single nickel adatom on suspended monolayer TiS2 (1T polytype) without defects; HSE06+rVV10 on r2SCAN+rVV10 geometries (remark: the same calculation in r2SCAN+rVV10 missed its lab check); binding energy at the most stable site, relative to the free atom (positive = bound) 3.53 eV; energy at the penetration transition state, referenced to the free atom -1.46 eV
amorphous In-Ga-Zn-O (In:Ga:Zn = 2:1:2), Zn atom (bonded to 4 O; 2.99 Å from the defect) at an O vacancy holding one H (charge -1; as H on metal; the missing O was bonded to 2 In and 2 Zn; nearest metals In at 2.2 Å, In at 2.2 Å, Zn at 2.5 Å, Zn at 2.9 Å and Zn at 3.0 Å); r2SCAN meta-GGA (remark: not checked against measurements; a learned potential made the glass; it may ionize in a larger cell; metals trap two of the electrons, and in HSE06 such forms are almost never as stable as charge +1; includes a lasting rearrangement of the glass; without the cell's charged background, about 0.2 eV higher per unit of positive charge; with the core hole its sign may differ); initial-state chemical shift of the Zn 1s binding energy from its mean in the defect-free film 0.21 eV; initial-state ΔBE(Zn 1s) vs. the same atom without the defect 0.36 eV
an isolated pair of neutral Cu and Ag atoms, lowest electronic state found, head-on collision, by centre-of-mass energy; scalar-relativistic PBE0 (remark: not checked against measurements); minimum interatomic separation R_min in a collision at 1 eV 1.849 Å; minimum interatomic separation R_min in a collision at 3 eV 1.745 Å; minimum interatomic separation R_min in a collision at 10 eV 1.561 Å; minimum interatomic separation R_min in a collision at 30 eV 1.345 Å; minimum interatomic separation R_min in a collision at 100 eV 1.083 Å; minimum interatomic separation R_min in a collision at 300 eV 0.841 Å
the gas-phase dissociation TaCl4(OMe) → TaCl4 + OCH3; r2SCAN-D4//ωB97X-D3(BJ) (remark: not checked against measurements); energy required to break the bond at T = 0 K 4.02 eV
BAs (boron arsenide) (space group F-43m, #216), in tension along [110], other stresses relaxed; r2SCAN meta-GGA; stored elastic energy at 1% elongation 1.3 meV atom⁻¹; stored elastic energy at 2.5% elongation 8.1 meV atom⁻¹; stored elastic energy at 5% elongation 30.5 meV atom⁻¹; stored elastic energy at 7.5% elongation 64.7 meV atom⁻¹; stored elastic energy at 10% elongation 108.7 meV atom⁻¹; stored elastic energy at 12.5% elongation 160.3 meV atom⁻¹
Cr(acac)3 adsorbed on α-cristobalite SiO2(101) with 4.9 single silanols per nm², coverage 0.61 per nm², intact; RPBE-D3//r2SCAN+rVV10 (remark: the same calculation in r2SCAN+rVV10 missed its lab check); adsorption energy E_ads (negative = exothermic) -1.24 eV
*C2H5 + *O → *C2H4 + *OH on Ru(10-11); harmonic transition-state theory on RPBE//rev-vdW-DF2 (remark: a lower path, on which other bonds change too, may exist); log10 of the forward rate constant in s⁻¹ at 200 °C, per site at unit coverages -0.5; log10 of the forward rate constant in s⁻¹ at 300 °C, per site at unit coverages 1.7; log10 of the forward rate constant in s⁻¹ at 400 °C, per site at unit coverages 3.4; log10 of the backward rate constant in site⁻¹ s⁻¹ at 300 °C and unit coverages 4.3
SiH3OC(CH3)(CHC(CH3)(O)) on Rh(111); r2SCAN+rVV10//rev-vdW-DF2 (remark: the same calculation in rev-vdW-DF2 missed its lab check on binding energies; a lower, chelated state may have been missed; some starts fell apart, so it may be short-lived; the slab's lower magnetic state isn't used); Gibbs adsorption energy within the harmonic approximation at 200 °C and 10 Pa -0.92 eV; Gibbs adsorption energy within the harmonic approximation at 300 °C and 10 Pa -0.62 eV; Gibbs adsorption energy within the harmonic approximation at 400 °C and 10 Pa -0.33 eV
transfer of one H atom from adsorbed Cp to the Si-terminated CoSi2(111) surface to leave adsorbed cyclo[CCHCHCHCH]; rev-vdW-DF2 (remark: this method missed its lab check); ETS − EIS, with the adsorbed reactant as initial state 0.85 eV
amorphous InGaZnO4 cooled from the melt at 3 K/ps, Ga atom (bonded to 4 O; to 5 O without the defect; 3.41 Å from the defect) at interstitial H (charge -1; as H on metal; nearest metals Zn at 1.6 Å, In at 1.8 Å, In at 3.4 Å, In at 3.4 Å and Zn at 3.4 Å); r2SCAN meta-GGA (remark: such values missed their lab check; a learned potential made the glass; usually not the lowest form at this charge; includes a lasting rearrangement of the glass); ⁷¹Ga quadrupolar coupling constant C_Q 19.2 MHz; asymmetry parameter of the nuclear quadrupole interaction 0.35
clean Co(0001), surface Co atom (bonded to H and 9 Co; level with the adsorbate-free surface's top heavy atom; one of 2 alike) beside reacted H2 (split into 2 × H (on Co)), coverage 1.19 per nm²; RPBE ΔSCF on r2SCAN+rVV10 geometries (remark: its calibration, in a metal, may not carry over; other products may be lower; about the mean of a spin-split line); BE(Co 2p3/2) relative to the Fermi edge with single-line experimental calibration 778.20 eV
pristine (100) surface of TiN, reaction phenol → C6H5O* + H* (by C-H scission, on the surface's metal atoms), 1.16 nm² cell; optB88-vdW//r2SCAN+rVV10 (remark: not checked against measurements); reaction energy from the separated reactants to the adsorbed products, with the surface annealed -0.28 eV